Task: estimate the PBEsol+SOC result for Re substituting for Si (site 4 of 5) in 15R-SiC (R3m) (1 in 35).
Answer: total spin magnetic moment of the cell 1.015 Bohr magnetons, largest atomic spin magnetic moment 0.701 Bohr magnetons and max. abs. orbital moment on a single atom 0.023 Bohr magnetons

Task: estimate the PBEsol+SOC result for In at the Ru position in SrRu$_2$O$_6$ (P$\bar{3}$1m) (16.7% In) (remark: doubtful: the moment doesn't fit the electron count, so bands are partly filled on this k-mesh).
Answer: total spin magnetic moment of the cell 0.761 Bohr magnetons, largest atomic spin magnetic moment 0.214 Bohr magnetons and max. abs. orbital moment on a single atom 0.003 Bohr magnetons

Q: What does r²SCAN+rVV10 give for Pb at the Tl position in NaMoTl$_2$F$_6$ (Fm$\bar{3}$m) (1 in 6)?
A: The total spin magnetic moment of the cell is 9.908 Bohr magnetons and the largest atomic spin magnetic moment is 1.972 Bohr magnetons.

Task: estimate the r²SCAN0 result for Se at the P position in Al$_4$PAsSb$_2$ (Amm2) (1 in 4) (remark: doubtful).
Answer: total spin magnetic moment of the cell 0.500 Bohr magnetons and largest atomic spin magnetic moment 0.030 Bohr magnetons

Task: estimate the DFT (r2SCAN) result for Sb at the Se position (site 2 of 2) in Cd$_2$Hg$_3$S$_3$Se$_2$ (Imm2) (1 in 6).
Answer: total spin magnetic moment of the cell 0.995 Bohr magnetons and largest atomic spin magnetic moment 0.238 Bohr magnetons

Q: What does BLYP give for Pb at the Bi position in LuBi$_2$O$_4$At (P4/mmm) (1 in 8) (remark: doubtful)?
A: The total spin magnetic moment of the cell is 0.335 Bohr magnetons and the largest atomic spin magnetic moment is 0.072 Bohr magnetons.

Task: estimate the DFT (LDA) result for Co at the Al position in AgAlTe$_2$ (I$\bar{4}$2d) (1 in 8) (remark: doubtful: the moment doesn't fit the electron count, so bands are partly filled on this k-mesh).
Answer: total spin magnetic moment of the cell 2.469 Bohr magnetons and largest atomic spin magnetic moment 1.853 Bohr magnetons

Q: What does hybrid DFT (HSE06) give for Cr at the Ga position in zincblende GaN (F$\bar{4}$3m) (3.7% Cr)?
A: The total spin magnetic moment of the cell is 3 Bohr magnetons and the largest atomic spin magnetic moment is 2.778 Bohr magnetons.